Task: estimate the DD-r2SCAN result for C on O's site next to interstitial F in alpha-quartz SiO2 [P3221] (in its lowest form at each charge) (remark: not checked against measurements).
Answer: relaxation volume (charge state +1, electron reservoir at the VBM) 12.1 Å³, defect relaxation volume in charge state +1 at EF = E_CBM 32.7 Å³, strain derivative of the defect formation energy, dE_f/dε, for biaxial tension in the (001) plane, q = +1, EF at the VBM -45 meV/%, lowest slope of formation energy vs. tensile strain among defect orientations, uniaxial stress along [100], charge +1, Fermi level at the valence band maximum -39 meV/% and max ∂E_form/∂ε for [100] uniaxial stress, tension positive, maximum taken over orientations, charge state q = +1, εF = VBM -6 meV/%

Task: estimate the r²SCAN result for Coᵢ migration in NbB₂ [P6/mmm] (remark: not checked against measurements; the ideal crystal is unstable in this method).
Answer: migration barrier within the (001) plane 2.22 eV, Em (3D) 2.60 eV, highest saddle-point energy along the Co diffusion path relative to bulk Co 6.81 eV, relative energy of the true interstitial configuration, referenced to the most stable configuration with the atom on a host site 2.14 eV and direct interstitial hopping barrier (no intermediate substitutional configuration) 0.08 eV